Relaxed structures from a DFT study of W(CO)6 adsorbed on bare rutile SnO2(110)

They can include metastable forms and reference structures, such as a clean host or a free molecule. Learned potentials proposed many of the starting structures, and made any amorphous part.

A slab (C6O102Sn48W), relaxed in r2SCAN+rVV10 with the first 72 atoms held:
157
Lattice="11.7086 0 0 4.0184 10.9974 0 0 0 34" pbc="T T F"
O 7.163 0.916 5
O 9.784 2.749 5
O 12.405 4.582 5
O 3.318 6.415 5
O 5.939 8.248 5
O 8.56 10.081 5
Sn 5.852 0 6.164
Sn 8.473 1.833 6.164
Sn 11.095 3.666 6.164
Sn 13.716 5.498 6.164
Sn 4.628 7.331 6.164
Sn 7.25 9.164 6.164
O 9.682 0.104 6.285
O 4.644 1.728 6.286
O 12.303 1.937 6.285
O 7.265 3.561 6.286
O 3.216 3.77 6.285
O 9.886 5.394 6.286
O 5.837 5.603 6.285
O 12.507 7.226 6.286
O 8.458 7.436 6.285
O 3.42 9.059 6.286
O 11.079 9.269 6.285
O 6.041 10.892 6.286
Sn 11.706 0 6.57
Sn 2.619 1.833 6.57
Sn 5.24 3.666 6.57
Sn 7.861 5.498 6.57
Sn 10.482 7.331 6.57
Sn 13.104 9.164 6.57
O 7.163 0.916 7.616
O 9.784 2.749 7.616
O 12.405 4.582 7.616
O 3.318 6.415 7.616
O 5.939 8.248 7.616
O 8.56 10.08 7.616
O 11.706 0 8.556
O 2.619 1.833 8.556
O 5.24 3.666 8.556
O 7.861 5.499 8.556
O 10.482 7.332 8.556
O 13.103 9.165 8.556
Sn 7.163 0.916 9.634
Sn 9.784 2.749 9.634
Sn 12.405 4.582 9.634
Sn 3.317 6.415 9.634
Sn 5.939 8.248 9.634
Sn 8.56 10.081 9.634
O 9.226 0.756 9.745
O 5.099 1.077 9.744
O 11.848 2.589 9.745
O 7.72 2.91 9.744
O 2.76 4.421 9.745
O 10.341 4.743 9.744
O 5.381 6.254 9.745
O 12.962 6.576 9.744
O 8.002 8.087 9.745
O 3.875 8.409 9.744
O 10.623 9.92 9.745
O 6.496 10.242 9.744
Sn 1.308 0.916 9.898
Sn 3.929 2.749 9.898
Sn 6.551 4.582 9.898
Sn 9.172 6.415 9.898
Sn 11.793 8.248 9.898
Sn 14.414 10.081 9.898
O 11.706 0 11.166
O 2.619 1.833 11.166
O 5.24 3.666 11.166
O 7.861 5.498 11.166
O 10.482 7.331 11.166
O 13.104 9.164 11.166
O 7.174 0.908 11.731
O 9.791 2.737 11.735
O 12.396 4.582 11.728
O 3.308 6.458 11.73
O 5.918 8.282 11.745
O 8.534 10.092 11.737
Sn 5.844 0.004 12.988
Sn 8.468 1.84 13.002
Sn 11.09 3.673 13.004
Sn 13.713 5.5 12.978
Sn 4.635 7.346 13.023
Sn 7.241 9.164 13.032
O 3.181 3.836 13.124
O 11.027 9.32 13.134
Sn 11.711 0.016 13.223
O 9.646 0.154 13.225
O 4.69 1.683 13.173
Sn 2.631 1.853 13.222
O 12.267 1.997 13.177
O 7.302 3.509 13.182
O 9.918 5.34 13.18
O 5.798 5.668 13.155
O 12.532 7.169 13.185
Sn 10.463 7.332 13.246
O 8.411 7.491 13.154
Sn 13.076 9.159 13.199
O 6.074 10.853 13.219
Sn 5.239 3.681 13.26
Sn 7.853 5.505 13.266
O 3.442 9.025 13.25
O 3.318 6.386 14.325
O 7.173 0.896 14.354
O 9.793 2.738 14.358
O 12.414 4.574 14.358
O 5.948 8.241 14.402
O 8.588 10.068 14.358
O 2.651 1.938 15.247
O 11.707 0.094 15.332
O 5.23 3.722 15.302
O 7.846 5.521 15.308
O 10.42 7.356 15.292
O 12.946 9.169 15.251
Sn 7.146 0.939 16.339
Sn 9.765 2.789 16.342
Sn 3.326 6.396 16.297
Sn 8.569 10.079 16.344
Sn 12.408 4.583 16.35
Sn 5.903 8.3 16.434
O 3.812 8.401 16.384
Sn 14.325 10.072 16.403
O 6.516 10.259 16.51
Sn 1.419 1.005 16.583
O 5.121 1.03 16.611
O 7.753 2.86 16.642
O 10.39 4.713 16.632
O 13.008 6.56 16.639
O 9.22 0.796 16.685
O 11.793 2.599 16.722
O 2.718 4.482 16.662
O 5.312 6.366 16.728
O 7.938 8.177 16.729
Sn 11.728 8.208 16.684
O 10.612 9.983 16.737
Sn 3.967 2.787 16.76
Sn 6.546 4.618 16.761
Sn 9.141 6.429 16.769
O 2.622 1.823 17.9
O 5.266 3.673 17.945
O 7.87 5.491 17.948
O 10.509 7.322 17.947
O 13.206 9.189 17.878
O 4.039 10.694 18.015
O 5.188 8.877 18.694
C 4.22 9.626 18.762
O 3.258 6.259 19.335
C 2.85 7.299 19.559
C 9.282 0.2 19.948
W 13.9 9.213 19.897
O 8.977 1.295 19.974
C 11.81 8.903 20.211
O 10.739 8.865 20.573
C 3.692 9.995 20.974
O 4.51 10.477 21.616
C 13.752 8.549 21.779
O 13.659 8.125 22.839

A slab (C6O102Sn48W), relaxed in r2SCAN+rVV10 with the first 72 atoms held:
157
Lattice="11.7086 0 0 4.0184 10.9974 0 0 0 34" pbc="T T F"
O 7.163 0.916 5
O 9.784 2.749 5
O 12.405 4.582 5
O 3.318 6.415 5
O 5.939 8.248 5
O 8.56 10.081 5
Sn 5.852 0 6.164
Sn 8.473 1.833 6.164
Sn 11.095 3.666 6.164
Sn 13.716 5.498 6.164
Sn 4.628 7.331 6.164
Sn 7.25 9.164 6.164
O 9.682 0.104 6.285
O 4.644 1.728 6.286
O 12.303 1.937 6.285
O 7.265 3.561 6.286
O 3.216 3.77 6.285
O 9.886 5.394 6.286
O 5.837 5.603 6.285
O 12.507 7.226 6.286
O 8.458 7.436 6.285
O 3.42 9.059 6.286
O 11.079 9.269 6.285
O 6.041 10.892 6.286
Sn 11.706 0 6.57
Sn 2.619 1.833 6.57
Sn 5.24 3.666 6.57
Sn 7.861 5.498 6.57
Sn 10.482 7.331 6.57
Sn 13.104 9.164 6.57
O 7.163 0.916 7.616
O 9.784 2.749 7.616
O 12.405 4.582 7.616
O 3.318 6.415 7.616
O 5.939 8.248 7.616
O 8.56 10.08 7.616
O 11.706 0 8.556
O 2.619 1.833 8.556
O 5.24 3.666 8.556
O 7.861 5.499 8.556
O 10.482 7.332 8.556
O 13.103 9.165 8.556
Sn 7.163 0.916 9.634
Sn 9.784 2.749 9.634
Sn 12.405 4.582 9.634
Sn 3.317 6.415 9.634
Sn 5.939 8.248 9.634
Sn 8.56 10.081 9.634
O 9.226 0.756 9.745
O 5.099 1.077 9.744
O 11.848 2.589 9.745
O 7.72 2.91 9.744
O 2.76 4.421 9.745
O 10.341 4.743 9.744
O 5.381 6.254 9.745
O 12.962 6.576 9.744
O 8.002 8.087 9.745
O 3.875 8.409 9.744
O 10.623 9.92 9.745
O 6.496 10.242 9.744
Sn 1.308 0.916 9.898
Sn 3.929 2.749 9.898
Sn 6.551 4.582 9.898
Sn 9.172 6.415 9.898
Sn 11.793 8.248 9.898
Sn 14.414 10.081 9.898
O 11.706 0 11.166
O 2.619 1.833 11.166
O 5.24 3.666 11.166
O 7.861 5.498 11.166
O 10.482 7.331 11.166
O 13.104 9.164 11.166
O 7.165 0.925 11.716
O 9.785 2.759 11.726
O 12.395 4.585 11.726
O 3.308 6.416 11.716
O 5.937 8.253 11.716
O 8.555 10.084 11.716
Sn 5.851 0.003 12.975
Sn 8.477 1.84 12.995
Sn 11.093 3.668 13.014
Sn 13.707 5.497 12.995
Sn 4.625 7.334 12.975
Sn 7.247 9.168 12.985
O 9.643 0.163 13.135
O 4.681 1.674 13.144
O 12.264 1.993 13.142
O 3.174 3.827 13.135
O 5.796 5.662 13.129
O 8.416 7.496 13.132
O 3.457 9.006 13.144
O 11.037 9.327 13.128
O 6.079 10.838 13.145
O 7.301 3.509 13.151
Sn 5.236 3.67 13.247
O 9.921 5.344 13.158
Sn 7.857 5.503 13.244
O 12.543 7.175 13.151
Sn 10.479 7.337 13.244
Sn 13.101 9.17 13.247
Sn 11.704 0.003 13.252
Sn 2.616 1.836 13.251
O 7.158 0.902 14.315
O 9.786 2.741 14.349
O 12.412 4.577 14.349
O 3.332 6.415 14.315
O 5.94 8.245 14.326
O 8.562 10.078 14.326
O 11.704 0.003 15.271
O 2.617 1.836 15.271
O 5.221 3.686 15.265
O 7.835 5.533 15.263
O 10.459 7.367 15.263
O 13.091 9.189 15.265
Sn 7.153 0.913 16.294
Sn 3.324 6.422 16.294
Sn 5.936 8.256 16.308
Sn 8.553 10.085 16.308
Sn 9.771 2.75 16.353
Sn 12.409 4.594 16.353
O 7.728 2.855 16.508
O 13.011 6.549 16.508
O 9.167 0.804 16.586
O 5.13 1.025 16.59
O 11.802 2.654 16.616
O 2.735 4.493 16.586
O 10.372 4.698 16.558
O 5.348 6.319 16.621
O 7.961 8.146 16.628
O 3.913 8.362 16.591
O 10.574 9.973 16.621
O 6.53 10.193 16.601
Sn 1.298 0.931 16.717
Sn 3.924 2.76 16.716
Sn 6.548 4.579 16.701
Sn 9.172 6.414 16.681
Sn 11.797 8.249 16.701
Sn 14.405 10.09 16.716
O 11.696 0.01 17.889
O 2.612 1.846 17.889
O 5.252 3.66 17.886
O 7.894 5.458 17.876
O 10.509 7.286 17.876
O 13.105 9.151 17.887
O 9.443 2.75 18.787
O 12.52 4.902 18.787
C 9.653 3.498 19.647
C 11.746 4.961 19.648
O 8.557 7.295 20.163
C 9.195 6.383 20.386
W 10.325 4.764 21.045
C 11.391 3.237 21.892
C 8.756 4.329 22.329
C 11.272 6.087 22.331
O 11.981 2.392 22.382
O 7.883 4.053 23.005
O 11.831 6.81 23.009
